Simulation summary

| compound | case | theory | remark | result |
|---|---|---|---|---|
| a-In-Ga-O (cation ratio In:Ga = 2:1) | In atom (bonded to 6 O at 2.08 to 2.44 Å) (the higher in coupling of 2 such), melt-quench model no. 6, without defects | r2SCAN | such values missed their lab check, which had only other elements; a learned potential made the glass; the sign means little, as η is near 1 | quadrupole coupling C_Q of ¹¹⁵In 281 MHz; field-gradient asymmetry η 0.91 |
| In-Ga-Zn oxide (amorphous, 1:1:2 metal atomic ratio) | In atom (bonded to 5 O; to 6 O without the defect; 2.06 Å from the defect) at an O vacancy (charge 0; the missing O was bonded to 1 In and 2 Zn; nearest metals Zn at 1.6 Å, Zn at 1.6 Å, In at 2.1 Å, Zn at 2.8 Å and In at 3.0 Å) | r2SCAN | such values missed their lab check, which had only other elements; a learned potential made the glass | quadrupole coupling C_Q of ¹¹⁵In -126 MHz; field-gradient asymmetry η 0.71 |
| a-In-Zn-O (cation ratio In:Zn = 5:1) | In atom (bonded to 5 O; 2.95 Å from the defect) at an O vacancy holding two H (charge 0; as two H on metals; the missing O was bonded to 2 In and 1 Zn; nearest metals Zn at 1.9 Å, In at 2.2 Å, In at 2.4 Å, Zn at 3.2 Å and In at 3.4 Å) | HSE06 on r²SCAN geometries | such values missed their lab check, which had only other elements; a learned potential made the glass; the structure isn't a minimum in HSE06 | quadrupole coupling C_Q of ¹¹⁵In -165 MHz |
| amorphous In-Ga oxide (In:Ga = 1:5) | In atom (bonded to 5 O; to 6 O without the defect; 3.52 Å from the defect) at an O vacancy holding one H (charge -1; as H on metal; the missing O was bonded to 3 Ga; nearest metals Ga at 2.0 Å, Ga at 2.2 Å, Ga at 2.2 Å, Ga at 3.4 Å and In at 3.5 Å) | LAK on r²SCAN geometries | such values missed their lab check, which had only other elements; a learned potential made the glass; it may ionize in a larger cell; metals trap two of the electrons, and in HSE06 such forms are almost never as stable as charge +1 | quadrupole coupling C_Q of ¹¹⁵In 178 MHz |